Calculated properties

When Sc2AlN3 (space group P-3m1) (-1% uniaxial strain along [11-20]) is calculated with rVV10, the average volume per atom is 10.6 Å³/atom.

We ran SevenNet-l3i5 (machine-learned potential) on Ta3Mo3C4Si2 (space group P-3m1) and found that its compression modulus is 200 GPa.

We ran GGA-PBEsol on Ga2AlN3 (space group P3m1) and found that its compression modulus is 193 GPa.

We ran r²SCAN on MgSnN2 (space group R3m) and found that its cell length a is 3.407 Å, its lattice parameter c is 16.78 Å, its ρ is 5.051 g/cm3 and its mean nearest-neighbour distance is 2.047 Å.

We ran GGA-PBEsol on Cd6S4SeTe (space group P3m1) (remark: doubtful) and found that its elastic stiffness constant C44 is 13.21 GPa, its Voigt-Reuss-Hill Poisson ratio ν_VRH is 0.392, its speed of sound (longitudinal, polycrystalline) is 3.706 km s⁻¹, its polycrystalline shear wave velocity is 1.565 km s⁻¹ and its Debye temperature derived from elastic moduli is 176.3 K.

We ran GGA-PBE on bismuth oxyselenide (space group I4/mmm) (+1.5% [001] uniaxial strain) and found that its lowest ω_opt(Γ) (< 0 if imaginary) is 19.86 1/cm.

We ran r2SCAN+rVV10 on germanium(II) oxide (space group P4/nmm) and found that its average volume per atom is 13.6 Å³/atom.

We ran r²SCAN on ScGaO3 (space group P6_3/mmc) and found that its heat of formation is -2.99 eV/atom.